First-principles data

According to r²SCAN+U, monoclinic V$_{12}$O$_{29}$ (C2/m) has a computed E$_{g}$ of 0.00 eV.
According to HSE, rhombohedral Mg$_{4}$HgS$_{5}$ (R3m) has a computed E$_{g}$ of 2.32 eV.
At the HSE level, monoclinic DyICl$_{2}$ (C2/m) (remark: 4f levels left out) shows a computed E$_{g}$ of 4.42 eV.
At the r²SCAN level, pyrochlore dysprosium stannate (remark: 4f levels left out) shows a computed E$_{g}$ of 3.60 eV.